{"formula": "neutral loss of NH3 on electron ionization of gaseous Cr(CO)5(NH3) (products: Cr(CO)5⁺ + NH3 + 2 e⁻)", "xc": "PBE0-D3(BJ)//ωB97X-D3(BJ)", "remark": "not checked against measurements; the double hybrid and the other functionals disagree; a ground state's spin is unsure", "thermochemical threshold energy at 0 K [eV]": 9.21}
{"formula": "[Hf(C5H7O2)2(H2O)4]²⁺ in aqueous solution", "case": "square antiprismatic, singlet, ligand bound by 4 carbonyl O; ligand, in any protonation state: acetylacetonate", "xc": "ωB97M-V/SMD//B3LYP-D4 with no outer waters", "HOMO energy [eV]": -9.294, "LUMO energy (may be a diffuse state) [eV]": 0.119, "continuum solvation energy [kJ/mol]": -744.9, "dipole moment (about the center of mass) [D]": 8.99}
{"formula": "M-phase (P21/c) ZrO2 (-101) film with 8 layers of metal ions and vacuum on both sides", "case": "with 4 H2O taken up on each face per 35 Å² cell", "xc": "r²SCAN+rVV10", "remark": "not checked against measurements", "mean bond length of OH bound to 3 cations (at the surface) [Å]": 2.29, "mean Bader charge of OH bound to 3 cations (at the surface) [e]": -0.70, "mean Bader charge of H2O bound to 1 cation (at the surface) [e]": -0.01}
{"formula": "In-Zn-O in the amorphous phase (In:Zn at. ratio 1:1)", "case": "O atom (bonded to 4 In; 3.45 Å from the defect) at an O vacancy with one H 4.1 Å away (charge -1; as H on metal; the missing O was bonded to 2 In and 2 Zn; the metals nearest to the vacant site are Zn at 1.6 Å, In at 1.8 Å, In at 2.5 Å, In at 3.1 Å and Zn at 3.3 Å)", "xc": "DFT-r2SCAN", "remark": "not checked against measurements; a learned potential made the glass; metals trap two of the electrons, and in HSE06 such forms are almost never as stable as charge +1; without the cell's charged background, about 0.2 eV higher per unit of positive charge; with the core hole its sign may differ", "initial-state O 1s binding-energy shift (relative to its element's mean in the defect-free film) [eV]": 0.10, "initial-state O 1s binding-energy shift (relative to the same atom without the defect) [eV]": -0.28}
{"formula": "interstitial Co inside the layer in free-standing monolayer InSe", "xc": "DFT-HSE06", "remark": "may be a broken-symmetry spin state; such sites, shapes and spins missed their lab check", "net spin moment (charge -1) [μB]": 0.0}
{"formula": "shorted capacitor of monoclinic (P21/c) Hf0.5Zr0.5O2 (001) between Ta-ended TaN(111) electrodes", "case": "8 cation planes thick, ordered alloy, clamped to the polar phase's lattice, twofold axis a along the polar phase's long axis, rock-salt TaN strained to fit the film, abrupt single-domain model, planes counted from an interface, mean of both sides", "xc": "r²SCAN+rVV10", "remark": "not checked against measurements", "mean cation Bader charge in cation plane 1 [e]": 2.18, "mean cation Bader charge in cation plane 2 [e]": 2.65, "mean cation Bader charge in cation plane 3 [e]": 2.66, "mean cation Bader charge in cation plane 4 [e]": 2.66}
{"formula": "amorphous Ga-Zn oxide (Ga:Zn = 1:5)", "case": "H atom (of a hydroxyl; nearest O at 0.966 and 2.21 Å; its O has Zn at 1.99 Å (which has 4 O), Zn at 1.99 Å (4 O), Zn at 2.03 Å (4 O)) at an O vacancy holding two H (charge +2; as one H on metal and a hydroxyl; the missing O was bonded to 2 Ga and 1 Zn; nearest metals Ga at 1.7 Å, Zn at 2.0 Å, Ga at 2.9 Å, Zn at 3.0 Å and Ga at 3.3 Å)", "xc": "DFT-r2SCAN", "remark": "such values missed their lab check, which had only other elements; a learned potential made the glass", "quadrupole coupling C_Q of ²H [MHz]": 0.299, "field-gradient asymmetry η": 0.01}
{"formula": "alpha-Al2O3", "sg": "R-3c", "case": "Cd replacing Al, charge +1, spin 1, about C3 symmetry, nucleus: O with 4 Al at 1.85 to 2.00 Å, 3.81 Å from the atom with the most spin, mean of 3 alike", "xc": "PBEsol on HSE06 geometries", "isotropic ¹⁷O hyperfine coupling a [MHz]": -2.77, "axial ¹⁷O hyperfine coupling b (A∥ = a + 2b) [MHz]": -3.41, "quadrupole coupling eQVzz/h of ¹⁷O [MHz]": 2.07, "net spin on the atom (in its Voronoi cell) [electrons]": 0.041}
{"formula": "amorphous 1:1:2 indium-gallium-zinc oxide", "case": "Zn atom (bonded to 4 O; 3.89 Å from the defect) at an O vacancy holding one H (charge +1; as H on metal; the missing O was bonded to 1 In and 2 Zn; nearest metals Zn at 1.9 Å, Zn at 1.9 Å, In at 2.8 Å, Ga at 3.2 Å and Ga at 3.4 Å)", "xc": "HSE06 on r²SCAN geometries", "remark": "such values missed their lab check; a learned potential made the glass", "quadrupole coupling C_Q of ⁶⁷Zn [MHz]": 31.3}
{"formula": "La/F co-substituted polar orthorhombic HfO2, La at 12.5% of the cation sublattice and F at 6.25% of the anion sublattice", "case": "stress-free, one quasi-random Hf28La4O60F4 cell", "xc": "DFT-PBEsol", "remark": "not checked against measurements", "mean optical permittivity": 4.96}
{"formula": "α-cristobalite SiO2(101) surface with 4.9 single silanol groups per nm²", "case": "Si atom (in C6H18SbSi2Sn; bonded to 3 C and Sb; one of 2 alike) of the adsorbed product of the step O-SnCl* + Sb(SiMe3)3 → O-Sn(Sb(SiMe3)2)* + SiMe3Cl (earlier: SnCl2 binds at O-H and loses Cl as HCl), coverage 0.61 per nm²", "xc": "r²SCAN+rVV10", "remark": "the product may have lower forms", "shortest bond length Si-C [Å]": 1.87, "longest bond length Si-C [Å]": 1.88, "bond length Si-Sb [Å]": 2.58, "height above the adsorbate-free surface's top heavy atom [Å]": 4.5}
{"formula": "Ga-Zn-O in the amorphous phase (Ga:Zn at. ratio 2:1)", "case": "O atom (bonded to 3 Ga; 2.96 Å from the defect) at an O vacancy (charge 0; the missing O was bonded to 2 Ga and 1 Zn; nearest metals Ga at 1.7 Å, Zn at 1.7 Å, Ga at 2.4 Å, Ga at 3.2 Å and Ga at 3.5 Å)", "xc": "DFT-r2SCAN", "remark": "not checked against measurements; a learned potential made the glass; with the core hole its sign may differ", "initial-state O 1s binding-energy shift (relative to its element's mean in the defect-free film) [eV]": -0.20, "initial-state O 1s binding-energy shift (relative to the same atom without the defect) [eV]": -0.19}
{"formula": "a shorted capacitor of polar (Pca21) Hf0.5Zr0.5O2 (001) between O-ended IrO2(100) electrodes", "case": "8 cation planes thick, ordered alloy, rutile IrO2 strained to fit the film, abrupt single-domain model, polarization counted from cubic fluorite, with 1/2 O added for each outermost cation at its top interface, polarized toward the top interface, planes counted from the interface that the polarization points away from", "xc": "r²SCAN+rVV10", "remark": "not checked against measurements; an electrode reconstructed", "density of states at the Fermi level in cation plane 1 [per eV per cation]": 0.059, "density of states at the Fermi level in cation plane 2 [per eV per cation]": 0.0044, "density of states at the Fermi level in cation plane 3 [per eV per cation]": 0.00057, "density of states at the Fermi level in cation plane 4 [per eV per cation]": 5.8e-05, "density of states at the Fermi level in cation plane 5 [per eV per cation]": 9.8e-05, "density of states at the Fermi level in cation plane 6 [per eV per cation]": 0.00086}
{"formula": "clean (100) surface of TiN", "case": "F atom (bonded to Ti of the surface) of reacted CF (split into C (on N and Ti) and F (on Ti)), coverage 0.86 per nm²", "xc": "r²SCAN+rVV10", "remark": "other products may be lower", "bond length F-Ti (to the surface) [Å]": 1.81, "height above the adsorbate-free surface's top heavy atom [Å]": 2.0}
{"formula": "gaseous AlMe2(NHtBu)", "case": "name: (tert-butylamido)dimethylaluminium", "xc": "CCSD(T)//ωB97X-D3(BJ)", "remark": "not checked against measurements; the ion is at best metastable", "adiabatic electron affinity [eV]": -0.19, "anion vertical detachment energy [eV]": 0.48}
{"formula": "bare Mo(110)", "case": "one impact of a neutral 50 eV Ar atom, incident at 75° from the normal, on a line that passes 1.83 Å from Mo at the top and 1.43 Å from Mo at the top, slab at 0 K, depths below the host's highest atom, negative above it", "xc": "r²SCAN molecular dynamics", "remark": "one trajectory, not a mean", "kinetic energy of the projectile (at 153.8 fs) [eV]": 48.48}
{"formula": "gaseous GeMe2Et", "case": "name: ethyldimethylgermanium", "xc": "binary-encounter-Bethe (BEB) theory on G0W0 levels//ωB97X-D3(BJ)", "remark": "not checked against measurements", "total electron-impact ionization cross section at 8 eV [Å²]": 0.103, "total electron-impact ionization cross section at 10 eV [Å²]": 0.480, "total electron-impact ionization cross section at 12 eV [Å²]": 1.25, "total electron-impact ionization cross section at 15 eV [Å²]": 3.00, "total electron-impact ionization cross section at 20 eV [Å²]": 7.03, "total electron-impact ionization cross section at 30 eV [Å²]": 12.5}
{"formula": "amorphous 4:1:1 indium-gallium-zinc oxide", "case": "O atom (bonded to 3 In; 3.25 Å from the defect) at an O vacancy with one H 3.7 Å away (charge -1; as H on metal; the missing O was bonded to 4 In; the metals nearest to the vacant site are Ga at 1.7 Å, In at 1.7 Å, In at 1.8 Å, In at 3.2 Å and Zn at 3.6 Å)", "xc": "DFT-r2SCAN", "remark": "not checked against measurements; a learned potential made the glass; it may ionize in a larger cell; metals trap two of the electrons, and in HSE06 such forms are almost never as stable as charge +1; without the cell's charged background, about 0.2 eV higher per unit of positive charge; with the core hole its sign may differ", "initial-state O 1s binding-energy shift (relative to its element's mean in the defect-free film) [eV]": -0.47, "initial-state O 1s binding-energy shift (relative to the same atom without the defect) [eV]": -0.07}
{"formula": "H-passivated Ge(110) (one H per top Ge atom) in which 4.4 H/nm² have been swapped for Br", "case": "reaction H(surface) + HBr(g) → Br(surface) + H2(g), 1.36 nm² cell", "xc": "r²SCAN+rVV10", "remark": "this method missed its lab check on metals", "mean reaction energy (from zero up to this coverage) [eV]": -0.86, "mean reaction energy (from 2.2 per nm² up to this coverage) [eV]": -0.81}
{"formula": "amorphous 1:1:4 indium-gallium-zinc oxide", "case": "O atom (bonded to 1 In and 3 Zn; 3.65 Å from the defect) at interstitial H (charge -1; as a hydroxyl; nearest metals Zn at 2.5 Å, In at 2.6 Å, Zn at 2.9 Å, In at 2.9 Å and Zn at 3.4 Å)", "xc": "DFT-r2SCAN", "remark": "not checked against measurements; a learned potential made the glass; metals trap two of the electrons, and in HSE06 such forms are almost never as stable as charge +1; includes a lasting rearrangement of the glass; without the cell's charged background, about 0.2 eV higher per unit of positive charge; with the core hole its sign may differ", "initial-state O 1s binding-energy shift (relative to its element's mean in the defect-free film) [eV]": -0.46, "initial-state O 1s binding-energy shift (relative to the same atom without the defect) [eV]": -0.38}
{"formula": "Al segregated to the Σ3 (112)[1-10] coherent twin STGB in body-centred cubic W", "case": "substituting for W, 2.71 solute atoms per nm²", "xc": "LAK + Landauer transport", "remark": "the same calculation in r2SCAN missed its lab check on pure metals' clean boundaries; may not be converged", "specific resistance added to the clean boundary's [fΩ m²]": 0.71, "specific resistance [fΩ m²]": 1.82, "mean electron reflection probability [%]": 57.1, "Landauer conductance per area [×10¹⁵ S/m²]": 0.3142}
{"formula": "HF2⁻-mediated Si–Ge bond scission in the SiGe model cluster Si(GeH3)(OH)2-GeH3 in water", "case": "2 further explicit waters, etchant at 1 mol/L, associative path", "xc": "PBE0-D3(BJ)/SMD//B3LYP-D4", "remark": "this method missed its lab check", "Gibbs energy of the reactant complex relative to the separated reactants (25 °C) [kJ/mol]": 10.8, "Gibbs energy of the first transition state relative to the separated reactants (Si-F forms, 25 °C) [kJ/mol]": 51.7, "Gibbs energy of the first intermediate relative to the separated reactants (adduct, 25 °C) [kJ/mol]": 33.4, "Gibbs energy of the second transition state relative to the separated reactants (Si-Ge breaks, 25 °C) [kJ/mol]": 41.1, "Gibbs energy of the second intermediate relative to the separated reactants (with the bond broken and a new group on the center, 25 °C) [kJ/mol]": 15.3, "Gibbs energy of the third transition state relative to the separated reactants (3 H transfers, 25 °C) [kJ/mol]": 21.5}
{"formula": "bilayer WSSe along the AbA BcB → AbA CaC sliding path (bottom layer Se-W-S, top layer S-W-Se, read upward)", "case": "at +4% biaxial strain, sites lettered from the bottom, anions in capitals", "xc": "rev-vdW-DF2", "remark": "not checked against measurements", "lattice constant (fixed at the lone layer's with this strain) [Å]": 3.363, "change in the electrostatic potential step (vacuum above minus below) [mV]": 167.8, "switchable 2D polarization (half the magnitude of the change in the vertical dipole per area) [pC/m]": 0.743, "2D elastic constant C11 of one layer [N/m]": 101.8, "2D elastic constant C12 of one layer [N/m]": 20.6}
{"formula": "adsorbate-free AlN(10-10)", "case": "reaction GeH4(g) → GeH3* + H* (dissociative adsorption; GeH3 goes to the Al atom and H to the N atom) at two top atoms that face each other across a trough (bare Al and bare N), 1.23 nm² cell", "xc": "transition-state theory on rev-vdW-DF2//r²SCAN+rVV10", "remark": "r2SCAN+rVV10 missed its lab check on barriers", "log10 of the rate of crossing the barrier in s⁻¹ (from the gas at 1 Torr, per free site, 1100 °C)": 4.0, "log10 of the rate of crossing the barrier in s⁻¹ (from the gas at 1 Torr, per free site, 1350 °C)": 4.0, "log10 of the rate of crossing the barrier in s⁻¹ (from the gas at 1 Torr, per free site, 1600 °C)": 4.0, "log10 of the rate constant of crossing the barrier in s⁻¹ (from the adsorbed state, 1100 °C)": 11.6, "log10 of the rate constant of crossing the barrier in s⁻¹ (from the adsorbed state, 1350 °C)": 11.8}